Computed values

r²SCAN+rVV10 predicts that CsRb2YCl6 (P2_1/c) has an electron effective mass along [010] of 3.0 mₑ, an effective mass of electrons at an angle of 10° to the crystallographic c axis of 3.8 mₑ and a conduction-band effective mass 10° off the bc-plane normal of 4.2 mₑ. r²SCAN predicts that Nb5IrPt4 (P4/mmm) has a bandwidth of hyperbolic dispersion of 0.00 eV and an average interband ε₂ between 800 and 2500 nm of 35.